DFT results

Formula & Symmetry & Functional & Volume [Å³/atom] \\
\hline
YFe$_{11}$B & P4/nmm & r²SCAN & 12.5 \\
Hg$_3$Al$_2$C & P6$_3$/mmc & r²SCAN & 16.9 \\
Rh$_2$AlGe$_2$ & P-3m1 & r²SCAN & 15.6 \\
MgZrBr$_3$ & C2/m & r²SCAN & 29.0 \\
BiCuO3 & R3c & r²SCAN & 11.7 \\
kyanite-type Al$_2$GeO$_5$ & P-1 & HSE06 & 9.7 \\
Ta₂CsO₅F & Pna2₁, No. 33 & r²SCAN & 16.2 \\
Nb$_3$B$_2$ & P4/mbm & MS2 & 12.6 \\